Task: estimate the LAK on r2SCAN geometries result for an O atom (bonded to 2 In and 1 Zn; 3.17 Å from the defect) at interstitial H (charge +1; as a hydroxyl; nearest metals Zn at 2.5 Å, In at 2.6 Å, Ga at 2.9 Å, Zn at 2.9 Å and Zn at 3.1 Å) in amorphous InGaZnO4 (cooled at 3 K/ps) (remark: such values missed their lab check; a learned potential made the glass; includes a lasting rearrangement of the glass).
Answer: electric quadrupole coupling constant C_Q of the O-17 nucleus 4.39 MHz